Computed values

PBE0-D3(BJ)//ωB97X-D3(BJ) gives the gas-phase reaction Hf(MeCp)2(CH3)2 + cyclo[CH2SiH2CH2SiH2] → Hf(CH2SiH2CH2SiH2CH3)(MeCp)2(CH3) (second reactant: a molecular model of a carbosilane ring of two Si; surface modeled: a low-k organosilicate) (remark: not checked against measurements) a reaction enthalpy at 298 K of -109.6 kJ/mol.
B2GP-PLYP-D3(BJ)//ωB97X-D3(BJ) predicts that dissociative electron ionisation of an isolated NbF5(NH3) molecule into NbF5⁺, neutral NH3 and 2 outgoing electrons (remark: not checked against measurements) has a thermochemical threshold energy at 0 K of 14.45 eV.
PBEsol ΔSCF on r²SCAN+rVV10 geometries gives a surface Ti atom (bonded to 8 Si, and to Cl of the adsorbate; 0.1 Å above the adsorbate-free surface's top heavy atom; one of 2 alike) beside intact adsorbed ZrCl4 on clean (001) face of TiSi2 in the C54 structure (adsorbed at a surface density of 0.64 × 10¹⁴ per cm²) (remark: its lab check passed, but had no case like this; the thin slab distorts; the surface is metastable, as it has a lower form; partly dissociated, with a bond stretched by over 18%; its calibration, in a metal, may not carry over) a core-level Ti 2p3/2 binding energy (from the Fermi level, calibrated to one measured line) of 454.04 eV.
rev-vdW-DF2 predicts that the surface reaction SiH2N(C(CH3)(NCH(CH3)2))(CH(CH3)2)(ads) → SiHN(C(CH3)(NCH(CH3)2))(CH(CH3)2)(ads) + H(ads) on NiSi(111) with Ni/Si termination (remark: not checked against measurements; the surface itself rearranges) has a reaction energy (each species adsorbed separately) of -0.57 eV.
transition-state theory on optB88-vdW//r²SCAN+rVV10 predicts that the reaction WF6 → WF5* + F* at a full inhibitor layer of aniline (bound by aniline → C6H6N* + ½ H2; 4.5 per nm²) on bare TiN(100) (1.78 nm² cell, gas at 10 Pa) (remark: not checked against measurements; from a constrained structure, not a true saddle; the top may be a constrained point on the way into the layer; with estimated vibrations) has a Arrhenius activation energy of the reaction from the adsorbed state (400 °C) of 1.43 eV, a log10 of the rate constant of the reaction from the adsorbed state in s⁻¹ (400 °C) of 1.5 and a log10 of the reaction probability per collision (400 °C) of -10.2.
r2SCAN gives a complex of an oxygen vacancy and a substitutional aluminum impurity at the zirconium site in ordered Hf0.5Zr0.5O2 (Pc) (alloy with ordered site occupancies, energetically preferred defect structure taken separately for each charge) (remark: not checked against measurements) a transition level above valence band (0/-1) of 3.61 eV, a pressure coefficient of the transition level's height above the valence band (0/-1) of 7 meV/GPa and a pressure coefficient of the transition level's depth below the conduction band (0/-1) of 6 meV/GPa.
r2SCAN gives a-Cu60Zr40 (non-spin-polarized) (remark: not checked against measurements; a learned potential made the glass; rough, from one cell) a bulk modulus of 130 GPa.
r²SCAN+rVV10 predicts that H2O2 adsorbed on amorphous Si3N4 with 4.3 NH2 and 4.3 NH per nm² (coverage 0.86 per nm², intact) (remark: not checked against measurements; one small patch, and a learned potential made the glass; the surface is metastable, as it has a lower form) has an adsorption energy (negative if bound) of -1.04 eV.
PBE0-D3(BJ) predicts that the gas-phase reaction B(iPr)Cl2 → BHCl2 + propene (remark: not checked against measurements) has a reaction enthalpy at 298 K of 140.7 kJ/mol and a reaction entropy at 298 K and 1 bar of 160 J/(mol K).
r²SCAN+rVV10//rev-vdW-DF2 gives molybdenum(IV) bromide (MoBr4) (C2/m) (remark: open d shells are described poorly without a U; only collinear orders in a small cell were searched) a net magnetic moment per formula unit of 1 μB and a largest atomic moment of 0.90 μB.
HSE06 on r²SCAN geometries gives an O atom (bonded to 4 In; to 3 In without the defect; 2.64 Å from the defect) at an O vacancy holding two H (charge 0; as two H on metals; the missing O was bonded to 4 In; nearest metals In at 2.1 Å, In at 2.2 Å, In at 2.3 Å, In at 2.3 Å and In at 3.4 Å) in amorphous indium gallium zinc oxide with an atomic ratio of In:Ga:Zn = 10:1:1 (remark: such values missed their lab check; a learned potential made the glass) a quadrupole coupling C_Q of ¹⁷O of 2.49 MHz.
r²SCAN+rVV10 gives the reaction Si-CH3 + HF → Si-F + CH4 of one molecule with one Si-CH3 bond in organosilicate glass (SiCOH) with one methyl group to each Si (modelled as Si22C22O33H66) (at one 1.84 Å bond picked as typical, with the attacked Si bonded to 3 O and 1 C, and the leaving C to 3 H and 1 Si at angles of 110°, 111° and 112° to the bond, at the transition state) (remark: the glass is a bond-switching model) an imaginary wavenumber with the rest of the glass held still of 685 cm-1, a distance from the attacked Si to the leaving C of 2.08 Å, a distance from the attacked Si to the molecule's F of 1.99 Å, a distance from the molecule's F to the transferred H of 1.24 Å and a distance from the leaving C to the transferred H of 1.29 Å.
HSE06 on r²SCAN geometries gives a Ga atom (bonded to 6 O; 3.92 Å from the defect) at an O vacancy (charge 0; the missing O was bonded to 3 In and 1 Ga; nearest metals In at 1.7 Å, In at 2.2 Å, Ga at 2.2 Å, In at 2.3 Å and Ga at 3.5 Å) in a-InGaZnO4 (remark: such values missed their lab check; a learned potential made the glass; it may ionize in a larger cell) a quadrupole coupling C_Q of ⁷¹Ga of 15.2 MHz.
HSE06 gives diffusion of the interstitial H in bulk diamond-cubic Si (charge state 0) (remark: not checked against measurements) a migration barrier of 0.40 eV.
transition-state theory with Eckart tunneling on ωB97M-V//ωB97X-D3(BJ) predicts that the gas-phase protolysis Ir(Me-amd)(CO)2 + N2H4 → Ir(NH2NH)(CO)2 + HMe-amd (HMe-amd: N,N'-dimethylacetamidine, Me-amd: N,N'-dimethylacetamidinate) (remark: this method missed its lab check on rates; overstated, as the saddle lies below the reactants) has a log10 of the reaction probability per collision (100 °C, high-pressure limit) of -7.6, a log10 of the reaction probability per collision (200 °C, high-pressure limit) of -5.8, a log10 of the reaction probability per collision (300 °C, high-pressure limit) of -5.1 and a log10 of the reaction probability per collision (400 °C, high-pressure limit) of -5.1.
optB88-vdW//rev-vdW-DF2 gives AlH3Br surface species on an Al3Ti(110) slab with aluminum termination (remark: the same calculation in rev-vdW-DF2 missed its lab check; some starts fell apart, so it may be short-lived) a formation energy (against Al(s), HBr(g) and H2(g)) of -2.31 eV.